Within r²SCAN, the Lu5Ga3(11-22) surface in P6_3/mcm is found to have a specific surface energy of 1.2 J/m².